Simulation summary

| Crystal | Case | Functional | Remark | Result |
|---|---|---|---|---|
| H interstitial in amorphous In-Sn-O (In:Sn = 5:1) | 155-atom supercell, sample 1 | r2SCAN + transition-state theory | a learned potential made the glass; not checked against measurements | ratio of the proton's diffusivity to the deuteron's (at 100 °C) 2.4; ratio of the proton's diffusivity to the deuteron's (at 200 °C) 2.1; ratio of the proton's diffusivity to the deuteron's (at 300 °C) 1.8; ratio of the proton's diffusivity to the deuteron's (at 400 °C) 1.7 |
| interstitial H in amorphous InGaZnO4 of low density (5.24 g/cm³) | 168-atom sample no. 6 | r2SCAN + transition-state theory | a learned potential made the glass; not checked against measurements | ratio of the proton's diffusivity to the deuteron's (at 100 °C) 3.4; ratio of the proton's diffusivity to the deuteron's (at 200 °C) 2.5 |
| H_i in a-SnO2 | 156-atom supercell, sample 2 | r2SCAN + transition-state theory | a learned potential made the glass; not checked against measurements | ratio of the proton's diffusivity to the deuteron's (at 100 °C) 1.1; ratio of the proton's diffusivity to the deuteron's (at 200 °C) 1.2; ratio of the proton's diffusivity to the deuteron's (at 300 °C) 1.2; ratio of the proton's diffusivity to the deuteron's (at 400 °C) 1.3 |